Simulation summary

hcp Ti (31-41) twin boundary
functional: LDA + Landauer transport
remark: the same calculation in r2SCAN missed its lab check; may depend on the cell's size; its magnetic state is unsure
specific resistance (resistance × area): 2.62 fΩ m²
1 − T̄ (T̄ = mean electron transmission probability): 62.5 %
ballistic Landauer conductance per unit area: 0.2384 ×10¹⁵ S/m²

interface formed by two C54-structured TiSi2 (001) surfaces separated by a layer of oxygen (3.4 atoms/nm²), close-packed rows parallel across the stack, lowermost layer listed first, axes a, b, c in order of increasing length
functional: LAK + Landauer transport
remark: the same calculation in r2SCAN missed its lab check on sharp joins of pure metals; an idealized interface
specific resistance (resistance × area): 1.19 fΩ m²
1 − T̄ (T̄ = mean electron transmission probability): 39.3 %
ballistic Landauer conductance per unit area: 0.3293 ×10¹⁵ S/m²

(30-32) twin boundary in WC-type WC
functional: r²SCAN + Landauer transport
remark: this method missed its lab check on pure metals' clean boundaries
specific resistance (resistance × area): 9.24 fΩ m²
1 − T̄ (T̄ = mean electron transmission probability): 71.7 %
ballistic Landauer conductance per unit area: 0.07757 ×10¹⁵ S/m²

Σ65 (740)[001] symmetric tilt grain boundary in fcc Cu
functional: LAK + Landauer transport
remark: the same calculation in r2SCAN missed its lab check
specific resistance (resistance × area): 0.137 fΩ m²
1 − T̄ (T̄ = mean electron transmission probability): 13.7 %
ballistic Landauer conductance per unit area: 0.9998 ×10¹⁵ S/m²